{"formula": "GaBiSr2S5 (1 0 0) surface", "sg": "Pnma", "xc": "r²SCAN+rVV10", "specific surface energy [J/m2]": 0.49}
{"formula": "Pd2Gd2O7 pyrochlore (1 1 0) surface", "xc": "r²SCAN", "specific surface energy [J/m2]": 1.61}
{"formula": "Nb2N3 (1 0 0) surface", "sg": "Pnma", "xc": "r²SCAN", "specific surface energy [J/m2]": 1.54}
{"formula": "Rb2Ta2WTeO12", "sg": "C2/m", "case": "(10-3) surface", "xc": "r²SCAN", "remark": "may be polar", "specific surface energy [J/m2]": 1.12}
{"formula": "Cr5B3 (1 1 1) surface", "sg": "I4/mcm", "case": "no spin", "xc": "r²SCAN", "specific surface energy [J/m2]": 3.84}
{"formula": "Bi8Rh5 (-1 1 1) surface", "sg": "P-1", "xc": "r²SCAN+rVV10", "specific surface energy [J/m2]": 0.82}
{"formula": "Bi7Ag4As8 (0 0 1) surface", "sg": "P2_1/m", "xc": "r²SCAN+rVV10", "specific surface energy [J/m2]": 0.56}
{"formula": "PbCd15Ge8Si8P32 (1 0 1) surface", "sg": "P1", "xc": "r²SCAN", "remark": "may be polar", "specific surface energy [J/m2]": 0.72}